AlPSe<sub>3</sub> (space group #146); PET-OMAD-S+D3(BJ) (machine-learned potential); shear modulus (VRH average) 17.17 GPa; E<sub>Hill</sub> 45.26 GPa; stiffness matrix element C11 89.15 GPa; stiffness matrix element C12 54.82 GPa; stiffness matrix element C13 16.63 GPa; stiffness matrix element C33 51.48 GPa
MgCdSSe (space group Pmc21); GGA-PBEsol; shear modulus (VRH average) 15.79 GPa; E<sub>Hill</sub> 43.23 GPa; Voigt-Reuss-Hill Poisson ratio ν<sub>VRH</sub> 0.369; v<sub>L</sub> (polycrystal) 4.324 km s⁻¹; transverse elastic wave velocity in the polycrystal 1.972 km s⁻¹; Debye temperature derived from elastic moduli 225.4 K
Ge3As2Sb (space group C2/m); PET-OMat-S+D3(BJ) (machine-learned potential); shear modulus (VRH average) 24.03 GPa; E<sub>Hill</sub> 59.42 GPa; highest zone-center phonon frequency of the computed cell 272.4 cm-1; Voigt-Reuss-Hill Poisson ratio ν<sub>VRH</sub> 0.237
GaV<sub>3</sub>O<sub>8</sub> (space group #8); GGA-PBEsol; shear modulus (VRH average) 68.79 GPa; E<sub>Hill</sub> 184.2 GPa; highest spin magnetic moment among all atomic sites 0.718 μB; Voigt-Reuss-Hill Poisson ratio ν<sub>VRH</sub> 0.339
GaInZn<sub>2</sub>Sr (space group #107); PET-OMat-S (machine-learned potential); shear modulus (VRH average) 19.30 GPa; E<sub>Hill</sub> 50.74 GPa; stiffness matrix element C11 84.20 GPa; stiffness matrix element C12 13.49 GPa; stiffness matrix element C13 37.27 GPa; stiffness matrix element C33 66.68 GPa
As4Se3SBr4 (space group Cm); PET-OMat-S+D3(BJ) (machine-learned potential); shear modulus (VRH average) 8.70 GPa; E<sub>Hill</sub> 23.09 GPa; highest zone-center phonon frequency of the computed cell 304.1 cm-1; mixing energy relative to AsSBr and AsSeBr in the P21/m structure 1.472 meV per atom; Voigt-Reuss-Hill Poisson ratio ν<sub>VRH</sub> 0.327
MgSc2SnO6 (space group P-3m1); rigid-ion Morse (force field); shear modulus (VRH average) 25.69 GPa; E<sub>Hill</sub> 72.97 GPa; stiffness matrix element C11 235.2 GPa; stiffness matrix element C12 162.2 GPa; stiffness matrix element C13 121.4 GPa; stiffness matrix element C33 156.5 GPa
Mg3ZnPt6Si2 (space group R3m); GGA-PBEsol (remark: doubtful); shear modulus (VRH average) 42.68 GPa; E<sub>Hill</sub> 118.2 GPa; Voigt-Reuss-Hill Poisson ratio ν<sub>VRH</sub> 0.384
SnSi<sub>3</sub>C (space group #44); PET-MAD-S 1.6 (machine-learned potential); shear modulus (VRH average) 62.92 GPa; E<sub>Hill</sub> 157.0 GPa; Voigt-Reuss-Hill Poisson ratio ν<sub>VRH</sub> 0.247; empirical-model Hv 9.501 GPa; v<sub>L</sub> (polycrystal) 6.923 km s⁻¹; transverse elastic wave velocity in the polycrystal 4.011 km s⁻¹
Nb<sub>2</sub>GaInO<sub>8</sub> (space group #3); r²SCAN; shear modulus (VRH average) 70.34 GPa; E<sub>Hill</sub> 188.6 GPa; mixing energy relative to InNbO<sub>4</sub> and GaNbO<sub>4</sub> in the P2/c structure 15.17 meV per atom; Voigt-Reuss-Hill Poisson ratio ν<sub>VRH</sub> 0.341; v<sub>L</sub> (polycrystal) 6.936 km s⁻¹; transverse elastic wave velocity in the polycrystal 3.408 km s⁻¹
BaP3 (space group C2/m); r²SCAN; shear modulus (VRH average) 25.59 GPa; E<sub>Hill</sub> 64.74 GPa; Voigt-Reuss-Hill Poisson ratio ν<sub>VRH</sub> 0.265; v<sub>L</sub> (polycrystal) 4.570 km s⁻¹; transverse elastic wave velocity in the polycrystal 2.584 km s⁻¹; Debye temperature derived from elastic moduli 292.9 K
Si<sub>3</sub>Ge<sub>2</sub>C<sub>3</sub> (space group #5); r²SCAN; shear modulus (VRH average) 129.8 GPa; E<sub>Hill</sub> 306.3 GPa; mixing energy relative to Si<sub>5</sub>C<sub>3</sub> and Ge<sub>5</sub>C<sub>3</sub> in the I-42m structure 29.27 meV per atom; Voigt-Reuss-Hill Poisson ratio ν<sub>VRH</sub> 0.180; empirical-model Hv 19.61 GPa; v<sub>L</sub> (polycrystal) 8.929 km s⁻¹
La<sub>2</sub>SeS<sub>3</sub> (space group #44); MACE-MPA-0+D3(BJ) (machine-learned potential); shear modulus (VRH average) 18.30 GPa; E<sub>Hill</sub> 49.33 GPa; highest zone-center phonon frequency of the computed cell 334.0 cm-1; mixing energy relative to LaSe<sub>2</sub> and LaS<sub>2</sub> in the Immm structure -11.13 meV per atom; Voigt-Reuss-Hill Poisson ratio ν<sub>VRH</sub> 0.348; v<sub>L</sub> (polycrystal) 4.009 km s⁻¹
ZnCd<sub>3</sub>TeSe<sub>3</sub> (space group #8); Stillinger-Weber (force field); shear modulus (VRH average) 28.93 GPa; E<sub>Hill</sub> 73.89 GPa; highest zone-center phonon frequency of the computed cell 297.5 cm-1; mixing energy relative to Cd<sub>3</sub>ZnTe<sub>4</sub> and Cd<sub>3</sub>ZnSe<sub>4</sub> in the I-42m structure 10.17 meV per atom; Voigt-Reuss-Hill Poisson ratio ν<sub>VRH</sub> 0.277; v<sub>L</sub> (polycrystal) 4.051 km s⁻¹
Cd3AlGa2Bi3Te3 (space group Cm); SevenNet-l3i5 (machine-learned potential); shear modulus (VRH average) 11.49 GPa; E<sub>Hill</sub> 31.10 GPa; highest zone-center phonon frequency of the computed cell 255.8 cm-1; mixing energy relative to CdAlBiTe and CdGaBiTe in the R3m structure 1.018 meV per atom; Voigt-Reuss-Hill Poisson ratio ν<sub>VRH</sub> 0.353; v<sub>L</sub> (polycrystal) 2.908 km s⁻¹
Sn<sub>4</sub>PbSe<sub>5</sub> (space group #12); MACE-MPA-0 (machine-learned potential); shear modulus (VRH average) 20.05 GPa; E<sub>Hill</sub> 52.51 GPa; Voigt-Reuss-Hill Poisson ratio ν<sub>VRH</sub> 0.310; v<sub>L</sub> (polycrystal) 3.383 km s⁻¹; transverse elastic wave velocity in the polycrystal 1.777 km s⁻¹; Debye temperature derived from elastic moduli 194.4 K
GaInSe<sub>2</sub> (space group #25); MACE-MPA-0+D3(BJ) (machine-learned potential); shear modulus (VRH average) 16.10 GPa; E<sub>Hill</sub> 41.13 GPa; Voigt-Reuss-Hill Poisson ratio ν<sub>VRH</sub> 0.277
ReSTe (space group P-1); PET-MAD-S 1.6+D3(BJ) (machine-learned potential); shear modulus (VRH average) 26.40 GPa; E<sub>Hill</sub> 67.02 GPa; Voigt-Reuss-Hill Poisson ratio ν<sub>VRH</sub> 0.270
Zr2Ta4Mo2SiGe3 (space group C2); PET-OMAD-S (machine-learned potential); shear modulus (VRH average) 91.07 GPa; E<sub>Hill</sub> 233.2 GPa; highest zone-center phonon frequency of the computed cell 373.6 cm-1; mixing energy relative to ZrTa<sub>2</sub>MoSi<sub>2</sub> and ZrTa<sub>2</sub>MoGe<sub>2</sub> in the Fmm2 structure 0.648 meV per atom; Voigt-Reuss-Hill Poisson ratio ν<sub>VRH</sub> 0.281; v<sub>L</sub> (polycrystal) 5.166 km s⁻¹
AsSeCl (space group P3m1); MACE-MPA-0+D3(BJ) (machine-learned potential); shear modulus (VRH average) 7.99 GPa; E<sub>Hill</sub> 20.84 GPa; stiffness matrix element C11 55.28 GPa; stiffness matrix element C12 23.69 GPa; stiffness matrix element C13 2.98 GPa; stiffness matrix element C33 19.36 GPa
In<sub>2</sub>Sc<sub>6</sub>O (space group #225); MACE-MPA-0 (machine-learned potential); shear modulus (VRH average) 46.79 GPa; E<sub>Hill</sub> 115.5 GPa; stiffness matrix element C11 114.0 GPa; stiffness matrix element C12 51.82 GPa; stiffness matrix element C44 61.52 GPa; Voigt-Reuss-Hill Poisson ratio ν<sub>VRH</sub> 0.235
Ni<sub>6</sub>Fe<sub>6</sub>CoMn<sub>3</sub> (space group #107); MACE-MPA-0 (machine-learned potential); shear modulus (VRH average) 73.09 GPa; E<sub>Hill</sub> 188.8 GPa; highest zone-center phonon frequency of the computed cell 263.3 cm-1; mixing energy relative to Mn<sub>2</sub>Fe<sub>3</sub>Ni<sub>3</sub> and Co<sub>2</sub>Fe<sub>3</sub>Ni<sub>3</sub> in the P4mm structure 4.485 meV per atom; Voigt-Reuss-Hill Poisson ratio ν<sub>VRH</sub> 0.291; v<sub>L</sub> (polycrystal) 5.523 km s⁻¹
BiTl<sub>2</sub>NaI<sub>6</sub> (space group #146); GGA-PBEsol; shear modulus (VRH average) 3.01 GPa; E<sub>Hill</sub> 8.42 GPa; stiffness matrix element C11 20.44 GPa; stiffness matrix element C12 15.83 GPa
Al<sub>6</sub>NiCo (space group #160); MACE-MPA-0 (machine-learned potential); shear modulus (VRH average) 39.75 GPa; E<sub>Hill</sub> 106.1 GPa; stiffness matrix element C11 169.3 GPa; stiffness matrix element C12 93.04 GPa; stiffness matrix element C13 68.80 GPa; stiffness matrix element C33 165.5 GPa
Fr<sub>5</sub>HF<sub>4</sub> (space group #87); PET-MAD-S 1.6 (machine-learned potential); shear modulus (VRH average) 9.51 GPa; E<sub>Hill</sub> 25.04 GPa; stiffness matrix element C11 36.03 GPa; stiffness matrix element C12 15.48 GPa; stiffness matrix element C13 14.88 GPa; stiffness matrix element C33 42.29 GPa
chalcopyrite ZnGeSb<sub>2</sub> (space group #122); GGA-PBEsol; shear modulus (VRH average) 27.65 GPa; E<sub>Hill</sub> 70.48 GPa; stiffness matrix element C11 77.78 GPa; stiffness matrix element C12 39.32 GPa; stiffness matrix element C13 39.28 GPa; stiffness matrix element C33 77.70 GPa
NiMnF<sub>6</sub> (space group #148); MACE-MPA-0 (machine-learned potential); shear modulus (VRH average) 42.24 GPa; E<sub>Hill</sub> 89.05 GPa; stiffness matrix element C11 78.00 GPa; stiffness matrix element C12 -17.21 GPa; stiffness matrix element C13 25.40 GPa; stiffness matrix element C33 105.2 GPa
Mn3CuO4 (space group Fmmm); SevenNet-l3i5 (machine-learned potential); shear modulus (VRH average) 17.64 GPa; E<sub>Hill</sub> 49.83 GPa; highest zone-center phonon frequency of the computed cell 452.2 cm-1; Voigt-Reuss-Hill Poisson ratio ν<sub>VRH</sub> 0.412; v<sub>L</sub> (polycrystal) 4.949 km s⁻¹; transverse elastic wave velocity in the polycrystal 1.914 km s⁻¹
HgCd<sub>3</sub>SeS<sub>3</sub> (space group #38); Stillinger-Weber (force field); shear modulus (VRH average) 34.39 GPa; E<sub>Hill</sub> 86.56 GPa; highest zone-center phonon frequency of the computed cell 368.9 cm-1; mixing energy relative to Cd<sub>3</sub>HgS<sub>4</sub> and Cd<sub>3</sub>HgSe<sub>4</sub> in the Amm2 structure 6.830 meV per atom; Voigt-Reuss-Hill Poisson ratio ν<sub>VRH</sub> 0.259; v<sub>L</sub> (polycrystal) 4.276 km s⁻¹
Rh<sub>4</sub>MnSr<sub>2</sub>Sb<sub>3</sub> (space group #115); MACE-MPA-0 (machine-learned potential) (remark: not the ground state); shear modulus (VRH average) 30.35 GPa; E<sub>Hill</sub> 81.31 GPa; stiffness matrix element C11 118.8 GPa; stiffness matrix element C12 48.34 GPa; stiffness matrix element C13 77.40 GPa; stiffness matrix element C33 129.2 GPa
Zr5Ru4Cu (space group P4/mmm); MACE-MPA-0 (machine-learned potential); shear modulus (VRH average) 55.60 GPa; E<sub>Hill</sub> 149.8 GPa; stiffness matrix element C11 267.7 GPa; stiffness matrix element C12 109.2 GPa; stiffness matrix element C13 116.5 GPa; stiffness matrix element C33 246.6 GPa
Ag<sub>3</sub>Pt<sub>2</sub> (space group #139); SevenNet-0 (machine-learned potential); shear modulus (VRH average) 25.80 GPa; E<sub>Hill</sub> 72.85 GPa; stiffness matrix element C11 227.7 GPa; stiffness matrix element C12 80.38 GPa; stiffness matrix element C13 119.1 GPa; stiffness matrix element C33 154.9 GPa